Computed values

CaSm$_{2}$FeS$_{5}$(112) surface (#140) by RPBE => RPBE-calculated adsorption energy E$_{ads}$ for CO -0.46 eV
Pu$_{5}$Ir$_{3}$(101) surface (#140) by RPBE => RPBE-calculated adsorption energy E$_{ads}$ for CO -1.191 eV
HfZr5N3 (Cmmm) by RPBE (remark: −3.33 eV and −2.14 eV on other faces) => RPBE-calculated adsorption energy E$_{ads}$ for CO -2.078 eV
B2 TmIr(111) surface by RPBE => RPBE-calculated adsorption energy E$_{ads}$ for CO -2.45 eV
PrPdAu(11$\bar{2}$) surface (#12) by RPBE => RPBE-calculated adsorption energy E$_{ads}$ for CO -0.79 eV
PdGeSb (Pbca), (010) surface by RPBE => RPBE-calculated adsorption energy E$_{ads}$ for CO -0.18 eV, RPBE-calculated adsorption energy E$_{ads}$ for COOH -0.03 eV, ΔE_CO* − ΔE_COOH* calculated with RPBE -0.14 eV
Sr$_{2}$Pt$_{5}$Cu$_{5}$ (#65), slab: large by RPBE (remark: −1.23 eV on another face) => RPBE-calculated adsorption energy E$_{ads}$ for CO -1.97 eV
TaPd$_{5}$ (#12), slab: large by RPBE => RPBE-calculated adsorption energy E$_{ads}$ for CO -1.32 eV
Mo$_{3}$S$_{3}$Cl(10$\bar{1}$1) surface (#148) by RPBE => RPBE-calculated adsorption energy E$_{ads}$ for CO -0.94 eV
beta-Ag2Te (P21/c), (30-4) surface by RPBE (remark: relaxed again to a volume 10% larger than its try's) => RPBE-calculated adsorption energy E$_{ads}$ for CO -0.17 eV
Zr$_{2}$InN MAX phase(10$\bar{1}$0) surface by RPBE => RPBE-calculated adsorption energy E$_{ads}$ for CO -1.15 eV
MgPt (P4/mmm), (101) surface by RPBE => RPBE-calculated adsorption energy E$_{ads}$ for CO -1.139 eV
Ti$_{5}$MoN$_{6}$ (#12) by RPBE => RPBE-calculated adsorption energy E$_{ads}$ for CO -1.243 eV
NiV$_{11}$O$_{18}$(10$\bar{2}$) surface (#1) by RPBE => RPBE-calculated adsorption energy E$_{ads}$ for CO -1.459 eV
ZrTaOs(001) surface (#129) by RPBE => RPBE-calculated adsorption energy E$_{ads}$ for CO -3.43 eV
TaMoN(110) surface (#129), slab: large by RPBE => RPBE-calculated adsorption energy E$_{ads}$ for CO -1.91 eV